DFT results

vdW-DF-cx predicts that rhombohedral Ga<sub>3</sub>AlNSb<sub>3</sub> [R3m] (remark: doubtful: it includes the strain energy of another functional's geometry) has a ΔH<sub>f</sub> of 0.07 eV atom⁻¹.